Relaxed structures from a DFT study of interstitial As in BiSbTe3 (P2/m)

They can include metastable forms and reference structures, such as a clean host or a free molecule. Learned potentials proposed many of the starting structures, and made any amorphous part.

A periodic cell (AsBi10Sb10Te30, charge +2, atomic moments summing to 0.6 μB), relaxed in r2SCAN+rVV10 with forces of up to 0.11 eV/Å left:
51
Lattice="-7.5259 8.6777 0.0044 5.0161 4.3389 10.3884 2.5098 8.6777 -10.3928" pbc="T T T"
Sb 1.333 10.644 -8.518
Bi -2.6 12.899 -8.496
Te 0.259 12.965 -6.857
Te 0.121 8.645 -6.69
Te -3.794 15.119 -6.681
Te 3.727 10.802 -6.644
As -1.795 12.92 -5.243
Te -1.227 6.499 -3.775
Te 2.467 8.697 -3.721
Te -1.107 10.875 -3.679
Te 2.488 13.058 -3.696
Te -5.048 13.039 -3.643
Te -1.16 15.199 -3.649
Bi 5.122 13.002 -2.057
Sb 1.222 6.471 -2.024
Bi -2.62 8.545 -1.97
Sb -6.263 10.85 -2.007
Sb 1.423 10.92 -2.02
Bi -2.557 17.377 -2.012
Sb 1.317 15.164 -1.943
Bi -2.533 13.046 -1.775
Te 0.023 4.328 -0.031
Te -3.712 6.498 -0.033
Te 3.713 6.526 -0.007
Te -7.472 8.64 -0.004
Te 0.021 8.711 0.018
Te -3.753 10.817 0.024
Te 3.808 10.868 0.013
Te 0.061 13.004 0.006
Te 3.818 15.132 -0.023
Te -0.006 17.364 -0.002
Sb -1.133 6.71 1.859
Sb 6.278 10.811 1.987
Sb -1.216 10.891 1.999
Sb -1.296 15.144 1.968
Bi 2.467 4.324 2.051
Bi -4.972 8.658 2.089
Bi 2.517 8.71 2.109
Bi 2.527 12.981 2.062
Te 5.133 8.634 3.696
Te -2.355 8.69 3.681
Te -2.424 13.012 3.693
Te 1.137 15.148 3.696
Te 1.226 6.528 3.761
Te 1.228 10.852 3.797
Te 3.848 6.488 6.592
Te -3.71 10.782 6.622
Te -0.068 8.64 6.685
Te -0.09 12.999 6.681
Bi 2.57 8.624 8.332
Sb -1.266 10.756 8.318

A periodic cell (AsBi10Sb10Te30, charge +2, net moment 1 μB), relaxed in HSE06:
51
Lattice="-7.5259 8.6777 0.0044 5.0161 4.3389 10.3884 2.5098 8.6777 -10.3928" pbc="T T T"
Sb 1.333 10.925 -8.35
Bi -2.472 12.933 -8.43
Te 0.104 8.585 -6.811
Te -3.85 15.17 -6.778
Te 0.087 13.008 -6.717
Te 3.735 10.881 -6.642
As 1.42 6.507 -5.163
Te -1.203 10.869 -3.714
Te 2.387 13.005 -3.665
Te -1.162 15.201 -3.747
Te -1.128 6.549 -3.611
Te 2.38 8.654 -3.571
Te -5.115 13.165 -3.551
Bi 5.009 12.962 -2.068
Bi -2.535 8.728 -1.964
Sb -6.395 10.723 -1.968
Sb 1.166 10.941 -1.961
Bi -2.417 13.084 -2.036
Sb 1.293 15.197 -2.016
Bi -2.457 17.329 -2.03
Sb 1.232 6.595 -1.67
Te 0.015 0.051 -0.057
Te -3.764 6.519 0.013
Te 3.784 6.538 0.043
Te 3.749 10.847 -0.021
Te -3.773 10.879 0.038
Te -0.001 13.039 0.009
Te 3.779 15.183 -0.012
Te 0.017 17.319 -0.038
Te -0.009 4.326 0.062
Te -0.023 8.741 0.06
Sb 6.253 10.761 1.725
Sb -1.269 6.546 2.03
Bi 2.447 8.719 2.049
Bi -4.989 8.791 1.965
Bi 2.449 13 2.043
Sb -1.189 15.133 1.993
Bi 2.504 4.408 2.065
Sb -1.275 10.879 2.059
Te 5.148 8.741 3.589
Te -2.444 8.694 3.696
Te -2.396 13.055 3.695
Te 1.208 15.186 3.737
Te 1.198 6.553 3.764
Te 1.179 10.87 3.767
Te -3.71 10.827 6.646
Te 3.789 6.499 6.659
Te -0.059 8.694 6.709
Te -0.099 13.032 6.742
Bi 2.52 8.655 8.416
Sb -1.245 10.809 8.374

A periodic cell (AsBi10Sb10Te30, charge +1), relaxed in HSE06:
51
Lattice="-7.5259 8.6777 0.0044 5.0161 4.3389 10.3884 2.5098 8.6777 -10.3928" pbc="T T T"
Te 2.492 8.684 -10.337
Bi -2.501 13 -8.382
Sb 1.269 10.84 -8.338
Te 0.1 8.659 -6.68
Te 0.097 13.059 -6.728
Te -3.783 15.121 -6.709
Te 3.71 10.818 -6.632
As 1.419 10.357 -4.33
Te 2.557 8.038 -3.953
Te -1.223 6.476 -3.684
Te -1.204 10.811 -3.715
Te -5.113 12.979 -3.578
Te -1.172 15.191 -3.637
Te 2.396 13.292 -3.52
Bi -2.51 17.346 -2.068
Bi 5.056 13.042 -1.985
Sb 1.149 6.368 -1.883
Bi -2.466 8.623 -1.94
Sb -6.293 10.778 -1.94
Bi -2.552 13.111 -1.867
Sb 1.286 11.205 -1.767
Sb 1.231 15.365 -1.836
Te -0.007 4.288 0.031
Te -3.77 6.514 0.006
Te 3.75 6.482 0.015
Te 0.057 8.725 -0.036
Te -3.753 10.845 0.034
Te 3.745 10.862 -0.009
Te 3.775 15.162 0.022
Te -0.087 17.4 0.082
Te -0.058 13.224 0.176
Bi 2.521 4.341 2.05
Sb -1.206 6.555 2.006
Bi -5.011 8.676 2.01
Sb 6.279 10.817 2.036
Sb -1.252 10.87 2.027
Bi 2.487 8.762 2.11
Bi 2.502 13.065 2.074
Sb -1.245 15.223 2.084
Te 1.22 6.525 3.743
Te -2.4 8.658 3.663
Te -2.415 12.975 3.713
Te 5.075 8.8 3.753
Te 1.188 10.875 3.779
Te 1.215 15.222 3.767
Te 3.836 6.5 6.673
Te -3.734 10.843 6.671
Te -0.109 8.733 6.774
Te -0.088 13.002 6.773
Bi 2.515 8.64 8.378
Sb -1.285 10.873 8.43

A periodic cell (AsBi10Sb10Te30, net moment 1 μB), relaxed in HSE06:
51
Lattice="-7.5259 8.6777 0.0044 5.0161 4.3389 10.3884 2.5098 8.6777 -10.3928" pbc="T T T"
Te 2.484 8.684 -10.345
Bi -2.489 13.006 -8.381
Sb 1.266 10.86 -8.334
Te -3.783 15.135 -6.753
Te 0.095 8.64 -6.671
Te 0.096 13.044 -6.709
Te 3.757 10.842 -6.644
As 1.62 10.199 -4.399
Te 2.732 7.946 -3.895
Te -1.212 6.526 -3.676
Te -1.28 10.964 -3.61
Te -5.16 12.989 -3.578
Te 2.374 13.217 -3.553
Te -1.144 15.19 -3.631
Bi 5.025 13.018 -1.973
Bi -2.458 17.333 -1.991
Sb 1.151 6.399 -1.881
Bi -2.495 8.686 -1.943
Sb -6.317 10.782 -1.924
Sb 1.181 11.115 -1.914
Bi -2.59 13.082 -1.922
Sb 1.242 15.326 -1.858
Te -3.762 6.52 0.003
Te 0.006 8.719 0.012
Te -3.764 10.875 0.036
Te 3.73 10.862 0.009
Te 3.808 15.17 0.019
Te -0.021 4.294 0.062
Te 3.723 6.567 0.078
Te -0.054 13.188 0.139
Te -0.041 17.392 0.079
Sb -1.214 6.569 2.012
Bi -5.013 8.687 2.001
Sb 6.227 10.815 1.988
Sb -1.24 10.878 2.034
Bi 2.537 4.38 2.052
Bi 2.5 8.733 2.075
Bi 2.488 13.045 2.069
Sb -1.246 15.195 2.053
Te -2.413 8.68 3.675
Te 5.072 8.78 3.724
Te -2.419 13.001 3.721
Te 1.204 6.531 3.758
Te 1.182 10.895 3.777
Te 1.203 15.233 3.754
Te 3.816 6.5 6.692
Te -3.726 10.839 6.689
Te -0.103 8.734 6.78
Te -0.108 13.024 6.782
Bi 2.513 8.659 8.4
Sb -1.29 10.87 8.443

A periodic cell (AsBi10Sb10Te30, charge -1), relaxed in HSE06:
51
Lattice="-7.5259 8.6777 0.0044 5.0161 4.3389 10.3884 2.5098 8.6777 -10.3928" pbc="T T T"
Bi -2.55 13.02 -8.463
Sb 1.22 10.912 -8.317
Te -3.716 15.182 -6.782
Te 0.072 13.064 -6.699
Te -0.01 8.655 -6.63
Te 2.24 7.536 -4.132
As 2.891 9.98 -3.699
Te -1.162 10.895 -3.681
Te -1.26 15.298 -3.676
Te -1.334 6.428 -3.641
Te 2.358 13.19 -3.574
Te -5.187 12.912 -3.541
Bi -2.605 17.634 -2.066
Bi -2.455 8.697 -1.99
Bi -2.487 13.103 -1.984
Bi 5.009 13.085 -1.99
Sb 1.113 6.323 -1.859
Sb -6.324 10.754 -1.929
Sb 1.235 11.022 -1.906
Sb 1.135 15.313 -1.913
Te 3.711 6.604 -0.055
Te -3.699 6.52 0.022
Te 0.031 8.7 -0.005
Te -3.768 10.896 -0.011
Te 3.713 15.127 0.033
Te -0.115 4.214 0.126
Te 3.734 10.935 0.106
Te 7.45 12.988 0.079
Te -0.101 13.173 0.13
Te -0.037 17.442 0.076
Bi 2.516 4.43 1.95
Bi -4.992 8.731 1.928
Sb -1.227 6.549 2.039
Sb -1.239 10.879 2.012
Sb -1.288 15.218 2.028
Bi 2.519 8.753 2.085
Sb 6.247 10.895 2.068
Bi 2.476 13.113 2.103
Te 1.257 2.22 3.625
Te -2.44 8.685 3.677
Te -2.442 13.015 3.67
Te 1.221 6.52 3.754
Te 5.06 8.733 3.766
Te 1.143 10.87 3.772
Te 1.134 15.296 3.753
Te 3.799 6.519 6.673
Te -3.591 10.958 6.718
Te -0.156 8.731 6.78
Te -0.086 13.044 6.779
Bi 2.437 8.633 8.403
Sb -1.255 10.89 8.497

A periodic cell (AsBi10Sb10Te30, charge -3), relaxed in HSE06:
51
Lattice="-7.5259 8.6777 0.0044 5.0161 4.3389 10.3884 2.5098 8.6777 -10.3928" pbc="T T T"
Sb 1.098 10.765 -8.523
Bi -2.51 13.198 -8.403
Te -0.063 8.664 -6.775
Te 0.081 12.95 -6.816
Te 3.204 10.821 -6.694
Te -3.825 15.273 -6.611
Te -1.162 10.887 -3.759
Te -1.314 15.231 -3.759
Te -1.166 6.432 -3.749
Te -5.124 13.053 -3.733
Te 2.371 8.697 -3.607
Te 2.411 13.022 -3.589
Te -1.224 19.568 -3.44
Bi -2.55 8.661 -2.089
Sb -6.234 10.821 -2.096
Bi -2.565 12.997 -2.088
Sb 1.201 6.51 -1.95
Sb 1.187 15.115 -1.968
Sb 1.205 10.861 -1.941
Bi -2.578 17.267 -1.907
Bi 5.074 13.068 -1.825
Te -3.79 10.792 -0.172
Te 0.114 4.103 -0.133
Te -0.087 13.055 -0.052
Te 0.088 17.573 -0.118
Te 3.748 6.475 0.04
Te -3.64 6.554 -0.03
Te 0.012 8.604 -0.026
Te -7.435 8.724 -0.017
Te 3.529 15.243 -0.03
Te 3.713 10.832 0.06
Sb -1.027 6.224 1.856
Sb -1.137 15.468 1.893
Bi 2.429 8.638 2.033
Sb 6.324 10.979 1.995
Bi 2.326 12.991 1.989
Bi 2.757 4.142 2.297
Bi -4.866 8.917 2.272
Sb -1.482 10.739 2.276
Te -2.14 8.121 3.583
Te 5.147 8.761 3.602
Te -2.149 13.554 3.632
Te 1.245 15.324 3.651
Te 1.265 6.373 3.758
As -3.607 10.821 3.83
Te 1.133 10.812 3.781
Te 0.025 13.032 6.577
Te 3.744 6.433 6.665
Te -0.073 8.678 6.752
Bi 2.554 8.661 8.399
Sb -1.163 10.83 8.402

A periodic cell (AsBi10Sb10Te30, charge +3), relaxed in DD-RSH-CAM:
51
Lattice="-7.5259 8.6777 0.0044 5.0161 4.3389 10.3884 2.5098 8.6777 -10.3928" pbc="T T T"
Sb 1.252 10.814 -8.466
Bi -2.385 13.027 -8.379
Te 0.066 8.672 -6.78
Te 3.724 10.719 -6.807
Te 0.167 12.972 -6.759
Te -3.837 15.244 -6.771
As -2.482 17.142 -5.303
Te -1.164 6.501 -3.858
Te -1.224 10.9 -3.824
Te -5.155 13.016 -3.763
Te 2.362 13.075 -3.749
Te -1.187 15.282 -3.684
Te 2.554 8.711 -3.634
Bi -2.456 8.656 -2.153
Bi 4.981 12.955 -2.226
Sb -6.3 10.8 -2.136
Bi -2.618 13.002 -2.11
Sb 1.253 6.501 -2.019
Sb 1.159 10.914 -2.036
Sb 1.385 15.282 -1.972
Bi -2.474 17.415 -1.772
Te 0.025 4.363 -0.076
Te -3.704 6.44 -0.139
Te -0.002 8.668 -0.075
Te -3.754 10.878 -0.113
Te 3.716 10.917 0.006
Te -0.045 12.959 -0.022
Te -3.773 15.163 -0.015
Te 3.76 15.186 -0.045
Te 0.097 17.364 0.002
Bi -5.041 8.621 1.604
Sb 6.126 10.928 1.842
Sb -1.185 6.435 1.888
Sb -1.224 10.947 1.904
Bi 2.571 4.341 1.99
Bi 2.431 8.687 2.018
Sb -1.223 15.287 2.007
Bi 2.429 13.074 2.069
Te -2.599 8.585 3.512
Te 5.091 8.728 3.623
Te -2.378 13.034 3.63
Te 1.208 6.461 3.692
Te 1.166 10.859 3.731
Te 1.232 15.283 3.745
Te 3.805 6.444 6.493
Te -3.663 10.763 6.62
Te -0.088 12.993 6.627
Te -0.062 8.684 6.666
Bi 2.615 8.646 8.198
Sb -1.19 10.828 8.373
Te 4.916 4.345 10.263

A periodic cell (AsBi10Sb10Te30, charge +2, net moment 1 μB), relaxed in DD-RSH-CAM:
51
Lattice="-7.5259 8.6777 0.0044 5.0161 4.3389 10.3884 2.5098 8.6777 -10.3928" pbc="T T T"
Bi -2.472 12.938 -8.419
Sb 1.336 10.917 -8.344
Te 0.098 8.582 -6.802
Te -3.835 15.169 -6.764
Te 0.082 13.001 -6.702
Te 3.75 10.878 -6.624
As 1.408 6.509 -5.165
Te -1.168 15.206 -3.771
Te -1.218 10.865 -3.742
Te 2.387 12.999 -3.682
Te -1.139 6.549 -3.629
Te 2.394 8.657 -3.586
Te -5.11 13.154 -3.555
Bi 5.01 12.965 -2.084
Bi -2.535 8.73 -1.972
Sb -6.392 10.738 -1.976
Sb 1.164 10.932 -1.969
Bi -2.416 13.083 -2.049
Sb 1.291 15.199 -2.025
Bi -2.456 17.328 -2.036
Sb 1.23 6.598 -1.672
Te -3.763 6.517 0.012
Te -3.773 10.89 0.036
Te 3.74 10.851 -0.023
Te 0.001 13.04 0.009
Te 3.78 15.175 -0.012
Te 0.023 17.314 -0.041
Te -0.005 4.327 0.062
Te -0.026 8.748 0.065
Te -3.735 15.209 0.054
Sb 6.262 10.762 1.723
Sb -1.266 6.543 2.041
Bi -4.99 8.782 1.977
Sb -1.186 15.144 2.007
Bi 2.504 4.407 2.084
Bi 2.448 8.718 2.059
Sb -1.272 10.878 2.066
Bi 2.444 13.001 2.056
Te 5.132 8.74 3.607
Te -2.448 8.689 3.715
Te -2.399 13.061 3.711
Te 1.207 6.559 3.788
Te 1.186 10.864 3.789
Te 1.223 15.189 3.763
Te 3.777 6.506 6.638
Te -3.716 10.821 6.615
Te -0.057 8.698 6.688
Te -0.096 13.043 6.722
Bi 2.516 8.655 8.403
Sb -1.246 10.815 8.366
Te 5.025 4.383 10.337

A periodic cell (AsBi10Sb10Te30, charge +1), relaxed in DD-RSH-CAM:
51
Lattice="-7.5259 8.6777 0.0044 5.0161 4.3389 10.3884 2.5098 8.6777 -10.3928" pbc="T T T"
Te 2.493 8.681 -10.335
Bi -2.505 12.999 -8.371
Sb 1.271 10.838 -8.337
Te 0.099 8.651 -6.658
Te 0.094 13.059 -6.711
Te -3.77 15.124 -6.687
Te 3.718 10.811 -6.608
As 1.428 10.373 -4.359
Te 2.565 8.031 -3.978
Te -1.226 6.478 -3.715
Te -1.221 10.832 -3.731
Te -1.178 15.189 -3.658
Te -5.116 12.994 -3.598
Te 2.396 13.279 -3.539
Bi -2.519 17.345 -2.076
Bi -2.476 8.626 -1.955
Bi 5.049 13.034 -2.002
Sb 1.15 6.383 -1.884
Sb -6.296 10.784 -1.947
Bi -2.548 13.104 -1.883
Sb 1.276 11.186 -1.765
Sb 1.227 15.363 -1.842
Te -0.011 4.286 0.029
Te -3.771 6.506 0.008
Te 3.744 6.497 0.028
Te 0.059 8.731 -0.031
Te -3.755 10.848 0.035
Te 3.757 10.855 0.001
Te 3.776 15.165 0.021
Te -0.077 17.4 0.078
Te -0.05 13.218 0.169
Sb -1.203 6.55 2.014
Bi -5.008 8.672 2.022
Sb 6.283 10.816 2.041
Sb -1.244 10.867 2.032
Bi 2.518 4.347 2.063
Bi 2.489 8.756 2.12
Bi 2.501 13.058 2.087
Sb -1.251 15.233 2.101
Te -2.4 8.654 3.676
Te -2.415 12.978 3.731
Te 1.232 6.525 3.77
Te 5.075 8.801 3.781
Te 1.197 10.875 3.805
Te 1.225 15.223 3.788
Te -3.743 10.841 6.64
Te 3.827 6.5 6.652
Te -0.108 8.734 6.763
Te -0.09 13.006 6.757
Bi 2.512 8.641 8.359
Sb -1.291 10.87 8.426

A periodic cell (AsBi10Sb10Te30, net moment 1 μB), relaxed in DD-RSH-CAM:
51
Lattice="-7.5259 8.6777 0.0044 5.0161 4.3389 10.3884 2.5098 8.6777 -10.3928" pbc="T T T"
Te 2.486 8.683 -10.341
Bi -2.493 13.004 -8.367
Sb 1.271 10.856 -8.329
Te 0.091 13.042 -6.692
Te -3.773 15.139 -6.73
Te 0.093 8.637 -6.646
Te 3.759 10.836 -6.609
As 1.612 10.232 -4.429
Te 2.716 7.946 -3.926
Te -1.219 6.528 -3.705
Te -1.156 15.187 -3.657
Te -1.273 10.948 -3.636
Te -5.156 13.008 -3.596
Te 2.381 13.211 -3.572
Bi -2.503 8.686 -1.958
Bi 5.025 13.015 -1.99
Bi -2.47 17.335 -2.007
Sb 1.142 6.411 -1.881
Sb -6.316 10.791 -1.932
Sb 1.188 11.112 -1.898
Bi -2.583 13.083 -1.936
Sb 1.237 15.328 -1.861
Te -3.764 6.512 0.008
Te 0.009 8.723 0.014
Te -3.762 10.879 0.037
Te 3.738 10.857 0.013
Te 3.803 15.173 0.019
Te -0.024 4.292 0.062
Te 3.723 6.562 0.077
Te -0.048 13.183 0.133
Te -0.037 17.392 0.078
Sb -1.212 6.561 2.021
Bi -5.01 8.688 2.013
Sb 6.237 10.816 1.996
Sb -1.236 10.876 2.041
Bi 2.535 4.377 2.066
Bi 2.497 8.732 2.091
Bi 2.489 13.044 2.083
Sb -1.247 15.202 2.069
Te -2.415 8.675 3.69
Te 5.076 8.777 3.743
Te -2.421 12.999 3.736
Te 1.218 6.525 3.781
Te 1.192 10.893 3.802
Te 1.212 15.233 3.776
Te 3.809 6.498 6.668
Te -3.731 10.841 6.654
Te -0.101 8.738 6.767
Te -0.11 13.026 6.768
Bi 2.512 8.66 8.382
Sb -1.298 10.868 8.441

A periodic cell (AsBi10Sb10Te30, charge -1), relaxed in DD-RSH-CAM:
51
Lattice="-7.5259 8.6777 0.0044 5.0161 4.3389 10.3884 2.5098 8.6777 -10.3928" pbc="T T T"
Bi -2.543 13.013 -8.447
Sb 1.217 10.894 -8.302
Te -3.706 15.184 -6.76
Te 0.063 13.06 -6.681
Te -0.004 8.65 -6.608
Te 2.233 7.549 -4.146
Te -1.328 6.427 -3.672
As 2.892 10.005 -3.724
Te -1.166 10.896 -3.708
Te -1.268 15.292 -3.708
Te -5.188 12.934 -3.561
Te 2.358 13.186 -3.592
Bi -2.604 17.621 -2.08
Bi -2.46 8.695 -2.008
Bi -2.493 13.103 -2
Bi 5.006 13.075 -2.009
Sb -6.329 10.763 -1.934
Sb 1.229 11.017 -1.897
Sb 1.133 15.314 -1.912
Sb 1.103 6.331 -1.848
Te 3.716 6.608 -0.054
Te -3.699 6.511 0.02
Te 0.028 8.704 0.005
Te -3.767 10.903 -0.008
Te 3.711 15.126 0.027
Te -0.115 4.217 0.122
Te 3.73 10.936 0.109
Te 7.451 12.994 0.075
Te -0.089 13.168 0.131
Te -0.038 17.444 0.072
Bi -4.99 8.727 1.935
Bi 2.515 4.432 1.961
Sb -1.223 6.543 2.048
Sb -1.241 10.877 2.022
Sb -1.292 15.225 2.043
Bi 2.52 8.752 2.095
Sb 6.256 10.889 2.073
Bi 2.476 13.109 2.119
Te 1.264 2.215 3.645
Te -2.444 8.676 3.691
Te -2.45 13.016 3.688
Te 1.236 6.517 3.776
Te 5.06 8.737 3.795
Te 1.156 10.871 3.794
Te 1.145 15.301 3.776
Te 3.792 6.52 6.646
Te -3.596 10.955 6.69
Te -0.155 8.733 6.767
Te -0.083 13.05 6.764
Bi 2.435 8.626 8.386
Sb -1.258 10.891 8.49

A periodic cell (AsBi10Sb10Te30, charge -3), relaxed in DD-RSH-CAM:
51
Lattice="-7.5259 8.6777 0.0044 5.0161 4.3389 10.3884 2.5098 8.6777 -10.3928" pbc="T T T"
Sb 1.109 10.759 -8.518
Bi -2.503 13.198 -8.39
Te -0.071 8.659 -6.759
Te 0.088 12.945 -6.806
Te 3.218 10.82 -6.658
Te -3.817 15.268 -6.585
Te -1.179 6.431 -3.77
Te -1.169 10.888 -3.78
Te -5.122 13.064 -3.753
Te -1.316 15.237 -3.784
Te 2.376 8.703 -3.615
Te 2.421 13.025 -3.601
Te -1.233 19.568 -3.466
Bi -2.541 8.665 -2.101
Sb -6.234 10.819 -2.106
Bi -2.561 12.998 -2.096
Sb 1.203 6.509 -1.958
Sb 1.177 15.122 -1.982
Sb 1.203 10.862 -1.941
Bi -2.573 17.271 -1.918
Bi 5.061 13.069 -1.836
Te -3.786 10.8 -0.175
Te 0.11 4.106 -0.124
Te 0.089 17.567 -0.114
Te 3.745 6.467 0.039
Te -3.642 6.556 -0.029
Te 0.001 8.613 -0.025
Te -7.428 8.72 -0.017
Te -0.09 13.051 -0.048
Te 3.537 15.248 -0.022
Te 3.718 10.828 0.055
Sb -1.031 6.232 1.859
Sb -1.133 15.454 1.882
Sb 6.326 10.974 1.999
Bi 2.33 12.993 2.006
Bi 2.434 8.635 2.054
Bi 2.736 4.147 2.285
Bi -4.87 8.898 2.264
Sb -1.463 10.755 2.25
Te -2.158 8.125 3.616
Te 5.15 8.742 3.619
Te -2.159 13.544 3.657
Te 1.242 15.324 3.679
Te 1.269 6.372 3.792
As -3.592 10.822 3.835
Te 1.137 10.818 3.816
Te 3.738 6.429 6.638
Te 0.018 13.035 6.557
Te -0.072 8.676 6.744
Bi 2.548 8.656 8.384
Sb -1.167 10.848 8.392

A periodic cell (AsBi10Sb10Te30, charge +3), relaxed in HSE06:
51
Lattice="-7.5259 8.6777 0.0044 5.0161 4.3389 10.3884 2.5098 8.6777 -10.3928" pbc="T T T"
Sb 1.316 10.847 -8.415
Bi -2.376 12.985 -8.443
Te 0.063 8.677 -6.783
Te 0.16 12.968 -6.774
Te -3.813 15.204 -6.815
As -2.336 16.877 -5.349
Te -1.158 6.52 -3.826
Te -1.236 10.893 -3.802
Te -5.171 13.024 -3.745
Te 2.383 13.068 -3.725
Te 2.495 8.703 -3.617
Te -1.179 15.221 -3.629
Sb -6.293 10.8 -2.167
Bi 5.021 12.948 -2.24
Bi -2.47 8.651 -2.129
Sb 1.13 10.895 -2.074
Bi -2.693 12.961 -2.067
Sb 1.253 6.581 -1.987
Sb 1.484 15.306 -1.933
Bi -2.479 17.408 -1.82
Te -3.702 6.455 -0.129
Te -0.005 8.665 -0.08
Te -3.755 10.874 -0.09
Te 3.762 15.169 -0.06
Te 0.012 4.347 -0.026
Te 3.753 6.512 -0.039
Te 3.715 10.914 0.004
Te -0.059 12.964 0.002
Te 0.088 17.391 -0.02
Bi -5.057 8.615 1.616
Sb 6.054 10.951 1.794
Sb -1.185 6.381 1.855
Sb -1.184 11.062 1.88
Bi 2.542 4.352 1.984
Bi 2.406 8.681 2.015
Sb -1.239 15.328 2.009
Bi 2.436 13.089 2.065
Te -2.631 8.532 3.529
Te 1.225 2.077 3.578
Te 5.061 8.738 3.605
Te -2.373 13.074 3.609
Te 1.179 6.465 3.676
Te 1.157 10.875 3.713
Te 1.214 15.291 3.714
Te 3.828 6.462 6.511
Te -3.636 10.793 6.633
Te -0.085 13.015 6.638
Te -0.048 8.68 6.696
Bi 2.641 8.677 8.218
Sb -1.233 10.856 8.389
Te 4.913 4.331 10.258

A periodic cell (AsBi10Sb10Te30, charge +3), relaxed in DD-RSH-CAM:
51
Lattice="-7.5259 8.6777 0.0044 5.0161 4.3389 10.3884 2.5098 8.6777 -10.3928" pbc="T T T"
Sb 1.311 10.846 -8.423
Bi -2.377 12.987 -8.435
Te 0.07 8.67 -6.76
Te 3.731 10.754 -6.79
Te -3.824 15.2 -6.797
Te 0.167 12.969 -6.747
As -2.326 16.89 -5.344
Te -1.167 6.522 -3.859
Te -1.239 10.895 -3.831
Te -5.172 13.026 -3.772
Te 2.38 13.068 -3.755
Te 2.487 8.708 -3.63
Te -1.164 15.206 -3.631
Sb -6.297 10.807 -2.165
Bi 5.012 12.952 -2.246
Bi -2.475 8.654 -2.138
Sb 1.131 10.897 -2.074
Bi -2.69 12.957 -2.068
Sb 1.245 6.575 -1.988
Sb 1.483 15.304 -1.933
Bi -2.481 17.412 -1.819
Te -3.702 6.452 -0.131
Te -0.007 8.668 -0.079
Te -3.757 10.872 -0.091
Te 3.772 15.169 -0.052
Te 0.015 4.343 -0.032
Te 3.752 6.513 -0.035
Te 3.712 10.914 -0.002
Te -0.058 12.975 0.007
Te 0.09 17.381 -0.026
Bi -5.059 8.618 1.617
Sb 6.064 10.942 1.794
Sb -1.186 6.386 1.853
Sb -1.187 11.058 1.886
Bi 2.541 4.352 1.996
Bi 2.41 8.681 2.022
Sb -1.236 15.32 2.004
Bi 2.439 13.09 2.07
Te -2.607 8.538 3.525
Te 5.068 8.74 3.627
Te -2.371 13.073 3.641
Te 1.181 6.468 3.708
Te 1.161 10.872 3.746
Te 1.219 15.292 3.747
Te 3.82 6.46 6.48
Te -3.635 10.798 6.611
Te -0.091 13.017 6.614
Te -0.055 8.679 6.665
Bi 2.629 8.672 8.21
Sb -1.228 10.856 8.382
Te 4.911 4.335 10.256
